Simulation summary

[DFT (r2SCAN)] rhodium platinum boride (Rh2PtB2) (Cc): absorption cross section per unit volume of a small sphere in water from 400 to 700 nm = 14 μm²/μm³, absorption cross section per unit volume of a small sphere in water from 700 to 1350 nm = 5.9 μm²/μm³